Within r²SCAN, Y2GaSbO7 (#74) is found to have a magnetic moment of 0.00 μB per atom. CsAu2PS4 (#5) was studied in r²SCAN+rVV10, where its magnetic moment equals 0.00 μB per atom.